Computed values

Formula & Symmetry & System & Method & Remark & Calculated band gap [eV] \\
\hline
tetragonal Cd$_4$Cs$_5$As$_2$Te$_2$I$_3$ & P4/mmm, #123 & - & HSE06 & - & 2.1 \\
tetragonal Ga$_3$CuAs$_2$Te$_2$ & P$\bar{4}$m2, #115 & - & HSE06 & - & 0.9 \\
triclinic Hg$_2$SbF$_6$ & P$\bar{1}$, #2 & - & HSE06 & - & 0.8 \\
monoclinic Ag$_2$Sr$_3$As$_3$ & C2/c, #15 & - & r²SCAN & - & 0.0 \\
orthorhombic ZnY$_2$BaO$_5$ & Pnma, #62 & - & HSE06 & - & 4.7 \\
rhombohedral PtCa$_4$O$_6$ & R$\bar{3}$c, #167 & - & HSE06 & - & 4.2 \\
tetragonal AlZn$_2$Ir$_2$ & I4/mmm, #139 & - & r²SCAN & - & 0.0 \\
hexagonal V$_3$CuCa$_5$O$_{13}$ & P6$_3$/m, #176 & - & r²SCAN & - & 1.7 \\
tetragonal InMgBaLiSe$_4$ & I$\bar{4}$, #82 & - & DD-RSH-CAM with spin-orbit coupling & - & 3.5 \\
rhombohedral ScHo$_3$Li$_4$Te$_8$ & R$\bar{3}$m, #166 & - & HSE06 & 4f levels left out & 1.4 \\
ZrAlCN & P3m1 & - & HSE06 & - & 1.5 \\
SrCa2O3 & P-3m1 & start: r²SCAN & GW (G0W0@r2SCAN) & - & 6.0 \\